Simulation summary

Within r2SCAN meta-GGA, the complex formed by a substitutional N impurity at the O site and a substitutional N impurity at the O site (NO–NO) in rutile SnO2 is found to have a transition level above valence band (+3/+2) of 0.67 eV, a transition level above valence band (+2/0) of 0.97 eV, a transition level above valence band (0/-1) of 1.52 eV and a transition level above valence band (-1/-2) of 2.01 eV. Within r2SCAN+rVV10 with HSE06 band edges, a substitutional Br impurity at the S site (BrS) in 1T-PtS2 (in the growth that favours it most) is found to have a formation energy with Fermi level in mid gap of 1.79 eV. Within r2SCAN+rVV10 with HSE06 band edges, antisite Sb on the S sublattice (SbS) in rhombohedral CdGaSbS in R3m is found to have a transition level above valence band (0/-1) of 0.03 eV and a transition level below conduction band (0/-1) of 0.88 eV. An As monovacancy (VAs) in triclinic K3AlAs2 in P-1 (site 2i at 0.13 0.91 0.54, in the growth that favours it most) was studied in r2SCAN+rVV10 with HSE06 band edges (remark: further charges may be stable), where its formation energy with Fermi level at valence band top (charge +3) equals -0.54 eV, its formation energy with Fermi level at valence band top (charge +2) equals -0.41 eV, its formation energy with Fermi level at valence band top (charge +1) equals 0.16 eV and its formation energy with Fermi level at valence band top (charge 0) equals 1.28 eV. an orthorhombic HoCuS2(100) slab in Pnma (top layer S, then Ho, from the bulk band edges) was studied in HSE06 hybrid DFT (remark: 4f levels left out), where its electron affinity equals 3.65 eV. Within r2SCAN+rVV10, orthorhombic Sb2Se3 is found to have a computed band gap of 1.11 eV. As measured, Sb2Se3 (Pnma) has a band gap of 1.2 eV (orthorhombic). Within r2SCAN meta-GGA, an orthorhombic Mo9Se11(110) slab (top layer Se (out of MoSe3), then Se, 2 Mo, MoSe2 (out of MoSe3) and Mo) is found to have an outer atoms move out from slab middle (Se) of -0.03 Å. Within r2SCAN meta-GGA, the (110) surface of CsN3O4 in Pca21 (ending in Cs over O and Cs, from the bulk band edges) is found to have an ionization potential of 6.27 eV.